{"formula": "Ti₃GeN", "sg": "Pm3̄m", "xc": "r2SCAN", "E_f [eV/atom]": -1.0}
{"formula": "RbMn₄O₈", "sg": "C2/m", "xc": "r2SCAN", "E_f [eV/atom]": -2.1}
{"formula": "CaGdAlO4", "sg": "I4mm", "xc": "r2SCAN", "net magnetization [μB/atom]": 0.0}
{"formula": "NaNdOsH₆", "sg": "F4̄3m", "case": "ISPIN = 1", "xc": "r2SCAN", "mean atomic volume [Å³/atom]": 10}
{"formula": "NiRhSn₄", "sg": "P4/mmm", "xc": "r2SCAN", "elastic shear modulus [GPa]": 38, "E-modulus [GPa]": 102}
{"formula": "KGeON", "sg": "Pca2₁", "xc": "r2SCAN", "density ρ [g/cm³]": 3.87, "E_compound − E_competing phases [meV atom⁻¹]": -66, "atomisation energy per atom [eV/atom]": 4.23}
{"formula": "CuMg₂InSe₄", "sg": "Cm", "xc": "HSE06", "calculated bandgap [eV]": 1.0}
{"formula": "PrLu₈Y₇O₁₆(O₂)₈", "sg": "Cm", "xc": "r2SCAN", "mean atomic volume [Å³/atom]": 13}
{"formula": "Lu₇Ru₂Te₂", "sg": "Imm2", "xc": "r2SCAN", "remark": "the magnetic order is undecided", "net magnetization [μB/atom]": 0.0}
{"formula": "Lu₂ZrO₅", "sg": "Cmcm", "xc": "r2SCAN", "surface oxygen vacancy formation energy [eV]": 6.63}
{"formula": "SrFe2(P2O7)2", "sg": "P-1", "case": "(112) surface", "xc": "r2SCAN", "E_surf [J/m2]": 0.8}
{"formula": "anti-B-sesquioxide-type trimagnesium dinitride", "sg": "C2/m", "xc": "r2SCAN", "calculated bandgap [eV]": 2.1, "measured": "Mg3N2 (anti-bixbyite, Ia-3): band gap = 2.8 eV"}
{"formula": "AgCd₂InS₄", "sg": "Pmn2₁", "xc": "r2SCAN", "net magnetization [μB/atom]": 0.0}
{"formula": "Sr₃BiN", "sg": "Pm3̄m", "case": "elements: metals", "xc": "r²SCANh", "formation energy of the most stable exchange antisite pair [eV]": 7.48}
{"formula": "Bi3Cu4ScW8O32", "sg": "P-1", "xc": "HSE06", "net magnetization [μB/atom]": 0.0}
{"formula": "Zr3O3N2", "sg": "Cmcm", "case": "neutral N vacancy", "xc": "r2SCAN", "change in net magnetic moment per vacancy [μB]": 0.00}
{"formula": "Cr3RhN", "sg": "Pm-3m", "case": "(100) surface", "xc": "PBEsol", "E_surf [J/m2]": 2.5}
{"formula": "NdCo₉Si₄", "sg": "I4/mcm", "xc": "r2SCAN", "remark": "4f levels left out", "calculated bandgap [eV]": 0.0}
{"formula": "Sc2TiN3", "sg": "I4/mmm", "xc": "r²SCAN+rVV10", "elastic shear modulus [GPa]": 187, "E-modulus [GPa]": 446}
{"formula": "CaPd4P3", "sg": "Pnma", "xc": "r2SCAN", "net magnetization [μB/atom]": 0.0}
{"formula": "Ba₂Sn₃O₈", "sg": "C2/m", "xc": "HSE06", "calculated bandgap [eV]": 3.9}
{"formula": "delta-AuSn", "xc": "r2SCAN", "formation energy of the most stable exchange antisite pair [eV]": 1.08}
{"formula": "Pd₂S", "sg": "Pnma", "xc": "r2SCAN", "net magnetization [μB/atom]": 0.0}
{"formula": "Zr₂CoNi", "sg": "Fm3̄m", "xc": "r2SCAN", "maximum magnetic moment on an individual atom [μB]": 1.49, "saturation magnetisation μ_0M_s [T]": 0.03, "Fermi-level spin polarization magnitude [%]": 4, "energetic preference for ferromagnetism over the lowest-lying alternative ordering [meV per magnetic atom]": 5}